Calculated properties

Calculations on C4Cl3CoO4Ge (R3) (on the lattice of C4Cl3CoO4Sn) with r2SCAN+D3(BJ) yield a calculated band gap of 3.3 eV.

With PET-OMat-S (machine-learned potential), we obtain for Cr2FeO8Sr (P-3m1) (uniaxial strain ε = +2% along [11-20]) an atomic volume of 15 A^3/atom.